tetragonal K₂Cu₂SiC₃ (I4mm) was studied in MS2, where its directionally averaged hole effective mass (harmonic mean) equals 1.042 mₑ.

Within DFT (PBEsol), CsBiSTe (R3m) (remark: doubtful) is found to have a directionally averaged hole effective mass (harmonic mean) of 0.621 mₑ.

Within DFT (r2SCAN), HfGeSi2O8 (Cmm2) is found to have a directionally averaged hole effective mass (harmonic mean) of 1.743 mₑ.

Within DFT (r2SCAN), monoclinic MgCd₃Zn₂Se₆ (Cm) is found to have a directionally averaged hole effective mass (harmonic mean) of 0.357 mₑ.

Within hybrid DFT (HSE06), monoclinic Mg₂Zn₈Se₂Te₅S₃ (Pm) is found to have a directionally averaged hole effective mass (harmonic mean) of 0.342 mₑ.

Ag2SnSe3 (Cmc21) was studied in r²SCAN+D3(BJ)-ATM (remark: doubtful: the gap is so narrow that the bands may be inverted), where its directionally averaged hole effective mass (harmonic mean) equals 0.218 mₑ.

Within DFT (r2SCAN), monoclinic Ba₂Mg₄SbAsBi₂ (Cm) is found to have a directionally averaged hole effective mass (harmonic mean) of 0.222 mₑ and a mixing energy relative to BaMg₂SbBi and BaMg₂AsBi in the P3m1 structure of 3.432 meV per atom.

RbNaTlBi (R3m) was studied in DFT (PBEsol), where its directionally averaged hole effective mass (harmonic mean) equals 0.369 mₑ, its shear modulus (VRH average) equals 7.78 GPa, its E_Hill equals 19.73 GPa, its single-crystal elastic constant C11 equals 31.14 GPa and its single-crystal elastic constant C12 equals 14.62 GPa.

Be2HgZnS4 (Cm) was studied in r²SCAN+D4, where its directionally averaged hole effective mass (harmonic mean) equals 0.542 mₑ.

Within r²SCAN-L, hexagonal SnZnSe₂ (P6₃mc) is found to have a directionally averaged hole effective mass (harmonic mean) of 0.441 mₑ.

monoclinic Cs₃AgAuI (C2/c) was studied in WC (remark: doubtful), where its directionally averaged hole effective mass (harmonic mean) equals 1.162 mₑ.

Within DFT (LDA), monoclinic AsSBr (P2₁/m) is found to have a directionally averaged hole effective mass (harmonic mean) of 1.202 mₑ.

monoclinic strontium carbonate (SrCO₃) (P2₁/m) was studied in TPSS, where its directionally averaged hole effective mass (harmonic mean) equals 2.055 mₑ.

Within r²SCAN+D3(BJ), monoclinic BiAs₅Sb₂Se₄Te₈ (Pm) (remark: doubtful: the gap is so narrow that the bands may be inverted) is found to have a directionally averaged hole effective mass (harmonic mean) of 0.194 mₑ.

An atomically thin sheet of monoclinic ordered SnS₁.₅Se₀.₅ (Cm) (1-layer-thick film) was studied in DFT (r2SCAN), where its directionally averaged hole effective mass (harmonic mean) equals 0.472 mₑ.

SnZnSSe (P3m1) was studied in r²SCAN+rVV10, where its directionally averaged hole effective mass (harmonic mean) equals 0.415 mₑ.

tetragonal Cs₂FeF₄ (I4/mmm) was studied in hybrid DFT (HSE06) (remark: doubtful), where its directionally averaged hole effective mass (harmonic mean) equals 4.769 mₑ.

Within rVV10, a sheet of MoTe2 (P-6m2) (4 layers) is found to have a directionally averaged hole effective mass (harmonic mean) of 2.223 mₑ.

tetragonal CaCu₂GeSe₄ (I4̄2m) was studied in WC, where its directionally averaged hole effective mass (harmonic mean) equals 0.698 mₑ.

Within DFT (LDA), Pb6Se2SBr6 (C2/m) is found to have a directionally averaged hole effective mass (harmonic mean) of 0.516 mₑ.

Within DFT (r2SCAN), BaCaAl4Se4Te4 (C222) is found to have a directionally averaged hole effective mass (harmonic mean) of 0.635 mₑ.

An atomically thin sheet of trigonal HgGaTeI (P3m1) (1-layer-thick film) was studied in rVV10, where its directionally averaged hole effective mass (harmonic mean) equals 0.474 mₑ.

tetragonal CdBeHg₂Te₄ (I4̄2m) was studied in hybrid DFT (HSE06), where its directionally averaged hole effective mass (harmonic mean) equals 0.178 mₑ and its mixing energy relative to CdHg₃Te₄ and CdBe₃Te₄ in the I4̄2m structure equals 4.556 meV per atom.

monoclinic Sr₂WO₅ (C2) was studied in DFT (r2SCAN) (remark: doubtful), where its directionally averaged hole effective mass (harmonic mean) equals 3.121 mₑ.

Within DFT (r2SCAN), monoclinic Sr₂BiSbO₂Te₃ (Cm) (remark: doubtful) is found to have a directionally averaged hole effective mass (harmonic mean) of 0.358 mₑ.

monoclinic NaTaBr₆ (C2/m) was studied in vdW-DF-cx (remark: doubtful), where its directionally averaged hole effective mass (harmonic mean) equals 2.858 mₑ.

Within PBEsol+D3(BJ), Mg2Cd2HgS5 (Cm) is found to have a directionally averaged hole effective mass (harmonic mean) of 0.434 mₑ.

Within DFT (PBEsol), rhombohedral CaTl₂PbBr₆ (R3) (remark: doubtful) is found to have a directionally averaged hole effective mass (harmonic mean) of 2.039 mₑ.

Within r²SCAN+D4, CsSrSb (P4/nmm) is found to have a directionally averaged hole effective mass (harmonic mean) of 1.091 mₑ.

Within DFT (LDA), an atomically thin sheet of monoclinic ordered GaSe₀.₅S₀.₅ (P2/m) (1-layer-thick film) (remark: doubtful) is found to have a directionally averaged hole effective mass (harmonic mean) of 3.395 mₑ.

cubic ordered Mg₀.₂₅Hg₀.₇₅S (P4̄3m) was studied in DFT (PBEsol), where its directionally averaged hole effective mass (harmonic mean) equals 0.155 mₑ.

An atomically thin sheet of trigonal InGeTe₃ (P3̄1m) (thickness of 4 layers) was studied in DFT (LDA) (remark: doubtful), where its directionally averaged hole effective mass (harmonic mean) equals 0.306 mₑ.